Simulation summary

Q: What does r²SCAN+rVV10 give for the reaction MoH(C5H5)2* + H2 → MoH2(C5H5)2* + H* (with that H on an atom that held the fragment, and then MoC10H12 leaves to the gas) on O-MoH(C$_{5}$H$_{5}$)$_{2}$*-modified a-TiO$_{2}$ (4.1 OH per square nanometre), the chemisorbed product of O-H* + MoCp2H2 → O-MoH(C$_{5}$H$_{5}$)$_{2}$* + H$_{2}$ (cell footprint 1.46 nm²) (remark: not checked against measurements; one patch of a glass that a learned potential made)?
A: The reaction energy (from the separated reactants to the adsorbed products) is -0.76 eV, the reaction energy (from the separated reactants to the separated products) is 0.42 eV and the desorption energy of the gaseous product is 1.18 eV.

Q: What does transition-state theory on rev-vdW-DF2//r²SCAN+rVV10 give for the reaction Ru(EtCp)2 → C14H17Ru* + H* (by C-H scission; Ru(EtCp)2 = bis(ethylcyclopentadienyl)ruthenium) at a full inhibitor layer of pyridine (bound by pyridine → C5H4N* + H*; 2.0 per nm²) on amorphous MoO$_{3}$ with 4.1 × 10¹⁴ OH/cm² (model of Mo native oxide) (1.46 nm² supercell, gas pressure 10 Pa) (remark: not checked against measurements; a higher saddle may lie on the way; a structure isn't fully relaxed; from a constrained structure, not a true saddle; its electronic state is in doubt; one patch of a glass that a learned potential made; with estimated vibrations)?
A: The log10 of the rate constant of the reaction from the adsorbed state in s⁻¹ (250 °C) is -21.2.

Q: What does transition-state theory on rev-vdW-DF2//r²SCAN+rVV10 give for the reaction O-H* + MoCl5 → O-MoCl4* + HCl at a full inhibitor layer of butanethiol (bound by BuSH + OH* → C4H9S* + H2O; 3.1 per nm²), less one molecule per cell, on amorphous Ta2O5 with 4.7 OH per nm² (1.27 nm² cell, gas at 10 Pa) (remark: not checked against measurements; from a constrained structure, not a true saddle; one patch of a glass that a learned potential made; the products lie above the transition state; the slab has a lower form; with estimated vibrations)?
A: The log10 of the net rate per site in s⁻¹, ignoring competing reactions (250 °C) is 2.5, the log10 of the net rate per site in s⁻¹, ignoring competing reactions (400 °C) is 2.0 and the log10 of the net rate per site in s⁻¹, ignoring competing reactions (550 °C) is 1.6.

Task: estimate the r²SCAN+rVV10 result for bis(cyclopentadienyl)dimethylhafnium adsorbed on a full inhibitor layer of aniline (bound by aniline → C6H6N* + ½ H2; 2.7 per nm²) on pristine W(110) (cell footprint 1.48 nm²) (remark: not checked against measurements; its electronic state is in doubt).
Answer: molecular adsorption energy (negative if bound) -0.85 eV